K2LiHgF6 [Fm-3m]; r2SCAN-L; formation enthalpy: -2.3 eV per atom
tetragonal ordered Ba0.8Sr0.2Zn [P4/mmm]; rev-vdW-DF2 (remark: doubtful: it includes the strain energy of another functional's geometry); formation enthalpy: -0.2 eV per atom
monoclinic IrNiRu2Cu2 [C2/m]; HSE06; formation enthalpy: 0.2 eV per atom
triclinic BaCuO4 [P-1]; AM05 (remark: doubtful: it includes the strain energy of another functional's geometry); formation enthalpy: -1.1 eV per atom
Au2Al [Cmc21]; PBEsol; formation enthalpy: -0.4 eV per atom [experiment: Au2Al (γ): formation enthalpy -104.7 kJ/mol, or -0.3617 eV/atom]
orthorhombic W3Mo2Ni [Amm2]; LDA (remark: doubtful: it includes the strain energy of another functional's geometry); formation enthalpy: 0.1 eV per atom
orthorhombic MgHf4TiNi6 [Imm2]; MACE-MPA-0 (machine-learned potential); formation enthalpy: -0.4 eV per atom
Ca3Mg3Ni4O12 [Cmmm]; r2SCAN; formation enthalpy: -2.0 eV per atom
triclinic La8Bi2SbAs3Te2 [P-1]; PET-OMat-S (machine-learned potential); formation enthalpy: -1.4 eV per atom
Ir2Zn2B [P4/mbm]; PBEsol; formation enthalpy: -0.2 eV per atom
orthorhombic Mg3Au2Zn2 [Cmmm]; r2SCAN; formation enthalpy: -0.3 eV per atom
tetragonal MgHfBi [I4/mmm]; HSE06; formation enthalpy: -0.3 eV per atom